transition-state theory on ωB97M-V//r2SCAN+rVV10 run on amorphous MoO3 with 4.1 OH per nm² (a model of molybdenum's native oxide), reaction RuO4 → RuO4 (which only trades O with the surface, and is left with no bond to it), 1.46 nm² cell, gas at 10 Pa (remark: r2SCAN+rVV10 missed its lab check on sticking probabilities; an upper limit; from a constrained structure, not a true saddle; one patch of a glass that a learned potential made; with estimated vibrations) finished: Arrhenius activation energy of the reaction from the adsorbed state (250 °C) = 1.49 eV, log10 of the rate constant of the reaction from the adsorbed state in s⁻¹ (250 °C) = -1.2, log10 of the forward rate per site in s⁻¹, ignoring the reverse reaction (250 °C) = -8.6
r2SCAN+rVV10 run on TaCl5 on p(2×2)-O/Ir(111), 0.25 ML O in fcc hollows, coverage 0.98 per nm², intact (remark: not checked against measurements; at best metastable, as a reacted form is lower in r2SCAN+rVV10; a bond of the surface opens) finished: adsorption energy (negative if bound) = -2.85 eV
r2SCAN + transition-state theory with r2SCAN vibrations run on Cu adatom on Al-terminated θ-CuAl2(110), top atoms shifted to the lowest form found in the cut's own cell (remark: this method missed its lab check on pure metals' adatoms) finished: log10 of the defect's own diffusion coefficient in cm²/s at 300 °C (across [1-11]) = -8.6, log10 of the surface mass-transport diffusivity δD in cm³/s at 100 °C (across [1-11], stoichiometric crystal) = -27.1, log10 of the surface mass-transport diffusivity δD in cm³/s at 300 °C (across [1-11], stoichiometric crystal) = -21.3, log10 of the surface mass-transport diffusivity δD in cm³/s at 400 °C (across [1-11], stoichiometric crystal) = -19.7
transition-state theory on r2SCAN+rVV10 run on bare TiN(100), reaction Mo(PhEt)2 → Mo(PhEt)* + PhEt* (Mo(PhEt)2 = bis(ethylbenzene)molybdenum) at a full inhibitor layer of butylphosphonic acid (bound by BuPO3H2 → PC4H10O3* + ½ H2; 5.6 per nm²), less one molecule per cell,, 1.78 nm² cell, gas at 10 Pa (remark: not checked against measurements; a structure isn't fully relaxed; a surface atom is drawn up, over an unknown barrier; from a constrained structure, not a true saddle; its electronic state is in doubt; the final products' energy is unknown; the top may be a constrained point on the way into the layer; with estimated vibrations) finished: log10 of the net rate per site in s⁻¹, ignoring competing reactions (150 °C) = -93.1, log10 of the net rate per site in s⁻¹, ignoring competing reactions (250 °C) = -75.7, log10 of the net rate per site in s⁻¹, ignoring competing reactions (350 °C) = -63.8
optB88-vdW//rev-vdW-DF2 run on loss of one H atom from adsorbed CH3CH2NHCH3 to the Ru(0001) surface, leaving CH3CHNHCH3* and H* (remark: not checked against measurements) finished: reaction energy (each species adsorbed separately) = -0.20 eV
PBEsol + Boltzmann transport with a constant mean free path run on Nb6Zn7 [R-3m, no. 166], r2SCAN structure (remark: the same calculation in r2SCAN missed its lab check) finished: ordinary weak-field Hall coefficient at 295 K (negative if electron-like) (field along a) = 5.48 ×10⁻¹⁰ m³/C, ordinary weak-field Hall coefficient at 295 K (negative if electron-like) (field along c) = -21.5 ×10⁻¹⁰ m³/C, ordinary weak-field Hall coefficient at 295 K (negative if electron-like) (averaged over directions) = -3.50 ×10⁻¹⁰ m³/C
ωB97M-V//ωB97X-D3(BJ) run on dissociative attachment process e + RuI(CO)4 → I⁻ + Ru(CO)4 in the gas phase (remark: not checked against measurements) finished: thermochemical threshold energy at 0 K = -0.98 eV
r2SCAN run on amorphous InGaZnO4 of low density (5.24 g/cm³), Zn atom (bonded to 3 O; to 4 O without the defect; 2.51 Å from the defect) at an O vacancy (charge 0; the missing O was bonded to 2 Ga and 2 Zn; nearest metals Ga at 1.5 Å, Ga at 1.6 Å, Zn at 2.5 Å, Zn at 3.3 Å and Zn at 3.6 Å) (remark: not checked against measurements; a learned potential made the glass; with the core hole its sign may differ) finished: initial-state Zn 1s binding-energy shift (relative to its element's mean in the defect-free film) = 0.82 eV, initial-state Zn 1s binding-energy shift (relative to the same atom without the defect) = 0.14 eV
HSE06 on r2SCAN geometries run on amorphous In-Ga-Zn-O (In:Ga:Zn = 5:1:6), O atom (bonded to 3 In and 1 Zn; 3.36 Å from the defect) at an O vacancy holding one H (charge +1; as H on metal; the missing O was bonded to 1 In and 3 Zn; nearest metals Zn at 1.8 Å, In at 2.1 Å, Zn at 2.4 Å, Zn at 2.4 Å and In at 3.6 Å) (remark: such values missed their lab check; a learned potential made the glass) finished: quadrupole coupling C_Q of ¹⁷O = 2.69 MHz
PBEsol ΔSCF on HSE06 geometries run on amorphous HfO2 on amorphous Al2O3, O atom (bonded to 1 Al at 1.78 Å and 3 Hf at 2.02 to 2.76 Å; 2.2 Å from the defect's centre; 0.5 Å into the amorphous HfO2 from the interface) at an O vacancy (charge 0; 1.7 Å into the amorphous HfO2 from the interface) in a stack (remark: atoms' shifts narrowly missed their lab check; one small model of the interface) finished: core-level O 1s binding-energy shift (relative to the same atom without the defect) = 0.01 eV, initial-state part of the O 1s shift (relative to the same atom without the defect) = 0.14 eV, final-state (screening) part of the O 1s shift (relative to the same atom without the defect) = -0.13 eV
r2SCAN run on wurtzite GaN containing 16.7 at.% neodymium relative to total cations, stress-free, one quasi-random Ga40Nd8N48 cell, lowest unconstrained path found for polarization reversal in 48 formula units (remark: not checked against measurements) finished: switching barrier = 76.1 meV per formula unit
ωB97M-V/SMD//B3LYP-D4 run on aqueous-phase reaction of HF with SiH(NH2)2–NHSiH3 (hydrogen-rich nitride or polysilazane cluster model) that breaks the Si–N bond, 3 further explicit waters, etchant at 1 mol/L, associative path (remark: this method missed its lab check) finished: Gibbs energy of the fourth intermediate relative to the separated reactants (adduct, 25 °C) = -25.1 kJ/mol, Gibbs energy of the fifth transition state relative to the separated reactants (Si-N breaks and H transfer, 25 °C) = -13.7 kJ/mol, Gibbs energy of the product complex relative to the separated reactants (25 °C) = -95.3 kJ/mol
PBEsol run on bcc Mo Σ11 (332)[1-10] symmetric tilt grain boundary containing W, one solute atom per 0.93 nm² (remark: the same calculation in r2SCAN missed its lab check) finished: segregation energy from a substitutional site in bulk Mo (negative if bound) (most stable site) = 0.01 eV
PBEsol ΔSCF on r2SCAN geometries run on 4H-SiC [P63mc], F on C's site, 4H polytype, charge -1, on the C site with 4 Si at 1.88 to 1.90 Å, atom: Si with 3 C at 1.85 Å and 3 Si at 2.50 to 2.52 Å, 2.5 Å from the defect (remark: such values missed their lab check; the frozen core may make Si's shifts 10 to 20% too large) finished: core-level Si 2p binding-energy shift (relative to the same site in the perfect crystal) = -1.35 eV, core-level Si 2p binding-energy shift (relative to the mean over Si's sites in the perfect crystal) = -1.32 eV
ωB97M-V//ωB97X-D3(BJ) run on gaseous ZrCp2Cl, name: chlorobis(cyclopentadienyl)zirconium (remark: not checked against measurements; a ground state's spin is unsure) finished: adiabatic electron affinity = 0.48 eV, anion vertical detachment energy = 0.58 eV
r2SCAN run on wurtzite Al0.67Sc0.33N containing 8.33 at.% gallium relative to total cations, (0001) film at -2% biaxial strain, one quasi-random Al28Sc16Ga4N48 cell, uniform polarization reversal through the layered hexagonal structure (remark: not checked against measurements) finished: switching barrier = 401.4 meV per formula unit, energy of the reversed state relative to the start, with the dopants left in place = 1.5 meV per formula unit
PBEsol run on TaNiB [Cmcm, no. 63], r2SCAN structure, axes c < a < b finished: ballistic conductance per area (across the (001) plane) = 0.511 ×10¹⁵ S/m², ballistic conductance per area (across the (100) plane) = 0.573 ×10¹⁵ S/m², ballistic conductance per area (across the (010) plane) = 0.249 ×10¹⁵ S/m², ballistic conductance per area (across the (110) plane) = 0.563 ×10¹⁵ S/m², ballistic conductance per area (across the (101) plane) = 0.546 ×10¹⁵ S/m², ballistic conductance per area (across the (011) plane) = 0.500 ×10¹⁵ S/m²
r2SCAN+rVV10//rev-vdW-DF2 run on reaction 2/3 AlH3(N(CH3)3)(g) + 1/2 [NiCl2]2(g) → Ni(s) + 2/3 AlCl3(g) + 2/3 N(CH3)3(g) + H2(g) (remark: this method missed its lab check, putting depositions too far uphill) finished: electronic reaction energy = -2.58 eV, reaction free energy with each gas at 1 bar (200 °C) = -3.14 eV, reaction free energy with each gas at 1 bar (300 °C) = -3.25 eV, reaction free energy with each gas at 1 bar (400 °C) = -3.35 eV
r2SCAN run on monoclinic hafnia [P2_1/c, no. 14], Au_{i} center, net spin 0 μB at charge +3 and 1 μB at charge +2 (remark: one charge is never the lowest (negative U); from an extrapolated curve; such barriers missed their lab check, and real ones can be far lower) finished: classical capture barrier from the configuration-coordinate curves (electron capture at charge +3) = 0.68 eV
PBEsol + Boltzmann transport with a constant relaxation time run on LaIrGe3 [I4mm, no. 107], r2SCAN structure (remark: the same calculation in r2SCAN missed its lab check on Hall coefficients for a constant mean free path) finished: ordinary weak-field Hall coefficient at 295 K (negative if electron-like) (field along a) = 3.55 ×10⁻¹⁰ m³/C, ordinary weak-field Hall coefficient at 295 K (negative if electron-like) (field along c) = 3.99 ×10⁻¹⁰ m³/C, ordinary weak-field Hall coefficient at 295 K (negative if electron-like) (averaged over directions) = 3.70 ×10⁻¹⁰ m³/C
r2SCAN+rVV10 run on tetragonal (P42/nmc) HfO2 with Sn on 6.25% of the cation sites and uncompensated vacancies on 1.56% of the O sites, stress-free, one quasi-random Hf30Sn2O63 cell (remark: not checked against measurements; the tetragonal cell is distorted, and is tetragonal only on average) finished: shortest edge of the pseudocubic cell = 5.060 Å, middle edge of the pseudocubic cell = 5.064 Å, longest edge of the pseudocubic cell = 5.189 Å
ωB97M-V//ωB97X-D3(BJ) run on gaseous InMe(CF3), name: methyl(trifluoromethyl)indium finished: change in the cation's energy on relaxing from the neutral's geometry = -1.14 eV, change in the anion's energy on relaxing from the neutral's geometry = -0.48 eV
r2SCAN run on I2 stacking fault on (0001) in a random wurtzite Zn0.833Mg0.167O alloy, without segregation finished: expansion normal to the fault = 0.035 Å
optB88-vdW//r2SCAN+rVV10 run on amorphous Si3N4 with 4.3×10¹⁴ cm⁻² NH2 and 4.3×10¹⁴ cm⁻² NH, trichloro(cyclopentadienyl)hafnium adsorbed on a full inhibitor layer of acetylacetone (enol) (bound by Hacac + NH2* → C5H7O2* + NH3; 3.4 per nm²), less one molecule per cell,, 1.16 nm² cell (remark: not checked against measurements; one patch of a glass that a learned potential made; the slab has a lower form) finished: molecular adsorption energy (negative if bound) = -1.14 eV
rev-vdW-DF2 run on amorphous SiO2 with 2.1 OSiMe3 and 2.1 OH per nm², band of the symmetric Si-O stretch of OH bonded to Si (mixed with the bend of OH bonded to Si; motion of the slab's own bonds; one mode per cell), 1.5 nm² cell (remark: not checked against measurements; one small patch, and a learned potential made the glass) finished: infrared intensity (per cell, field normal to the surface) = 2.3 km/mol
HSE06 on r2SCAN+rVV10 geometries run on Nb in place of Hf at the 180° domain wall on (100) in polar orthorhombic (Pca21) HfO2, with the tetragonal pattern kept and the polar layers in register, charge +1, defect at (0, 0, 0) of the non-polar parent's cell, one defect per 51 Å² of wall, wall moving with oxygen staying in its cation tetrahedron (remark: not checked against measurements; depends on the cell's width) finished: barrier for the same area of wall without the defect = 0.337 eV
r2SCAN+rVV10 with HSE06 band edges run on ordered In0.75Al0.25As [P-43m, no. 215], Na_{i} center, an ordered alloy, in the growth that favours it most, with chemical potentials relative to the elements of -0.7 eV for Na (remark: a lower state may be missing; not checked against measurements) finished: formation energy with Fermi level at valence band top (charge +1) = -0.16 eV, formation energy with Fermi level in mid gap = 0.35 eV
r2SCAN run on BTO [P4mm, no. 99], tetragonal perovskite structure, in tension along [110], other stresses relaxed (remark: in r2SCAN the structure is unstable, or nearly so, even before it's strained) finished: transverse strain (perpendicular to the load and to [001], at 15% tensile strain) = -0.1 %, transverse strain (perpendicular to the load and to [001], at 17.5% tensile strain) = 0.0 %, transverse strain (perpendicular to the load and to [001], at 20% tensile strain) = 0.1 %, transverse strain (perpendicular to the load and to [001], at 22.5% tensile strain) = 0.2 %, transverse strain (perpendicular to the load and to [001], at 25% tensile strain) = 0.4 %, transverse strain (perpendicular to the load and to [001], at 27.5% tensile strain) = 0.6 %
r2SCAN+rVV10 run on a free-standing (111) film of 5 cation layers cut from non-polar orthorhombic (Pbcn) ZrO2, indexed on a 5.0 × 5.6 × 5.2 Å cell, with 4 H2O taken up on each face per 48 Å² cell (remark: the same calculation in HSE06 missed its lab check; the Pbcn crystal isn't quite a minimum; some molecules are loosely bound and turn easily; sensitive to the arrangement of H; the k-mesh can miss a band edge) finished: ionisation energy (from the bulk band edge, mean of both faces) = 7.19 eV
transition-state theory with Eckart tunneling on CCSD(T)//ωB97X-D3(BJ) run on the gas-phase ligand exchange SiHCl3 + SiH(CH3)3 → SiH2Cl2 + SiCl(CH3)3 (remark: not checked against measurements) finished: log10 of the rate constant in cm³ molecule⁻¹ s⁻¹ (100 °C, high-pressure limit) = -38.4, log10 of the rate constant in cm³ molecule⁻¹ s⁻¹ (200 °C, high-pressure limit) = -33.4, log10 of the rate constant in cm³ molecule⁻¹ s⁻¹ (300 °C, high-pressure limit) = -30.1, log10 of the rate constant in cm³ molecule⁻¹ s⁻¹ (400 °C, high-pressure limit) = -27.8
HSE06 run on BN [F-43m], H on N's site, charge -2, H relaxed off the site, like an interstitial beside a vacancy (remark: from a small supercell, whose images affect the defect strongly) finished: distance from H to B (the 2nd nearest B among the neighbors of H and of its starting site) = 2.02 Å, stretching force constant between H and B (the 2nd nearest B among the neighbors of H and of its starting site) = 3.2 eV/Å², distance from H to B (the 3rd to 4th nearest B among the neighbors of H and of its starting site) = 2.69 Å, stretching force constant between H and B (the 3rd to 4th nearest B among the neighbors of H and of its starting site) = 0.1 eV/Å², distance from H to B (the 5th nearest B among the neighbors of H and of its starting site) = 3.15 Å, stretching force constant between H and B (the 5th nearest B among the neighbors of H and of its starting site) = -0.1 eV/Å²
ωB97X-D3(BJ) run on gaseous GeCl(NH2)3, name: triaminochlorogermane finished: Hirshfeld charge on the Ge atom = 0.52 e, Hirshfeld charge on the Cl atom = -0.22 e, Hirshfeld charge on each amido ligand = -0.10 e